According to r2SCAN+rVV10, a 180° domain wall on the (100) plane of Pca2_1 Hf₀.₅Zr₀.₅O₂ (with the tetragonal pattern reversed and the polar layers in register, cations ordered in planes that alternate along c, at -1% biaxial strain across the polar axis) has a Hf mean bond length (domain interior) of 2.135 Å, a Zr mean bond length (domain interior) of 2.150 Å, a mean bond distance around Hf atoms at the domain wall of 2.145 Å, a mean bond distance around Zr atoms at the domain wall of 2.163 Å, a mean Hf bond length at the transition state for domain-wall motion of 2.126 Å and a mean Zr bond length at the transition state for domain-wall motion of 2.162 Å.
According to r2SCAN+rVV10, a 180° domain wall on the (010) plane of Pca2_1 HfO₂ (with the tetragonal pattern reversed and the polar layers in register, which is locally Pbca, strained across the polar axis by 0% along a and +1.5% along b) has a Hf mean bond length (domain interior) of 2.150 Å, a mean bond distance around Hf atoms at the domain wall of 2.148 Å and a mean Hf bond length at the transition state for domain-wall motion of 2.177 Å.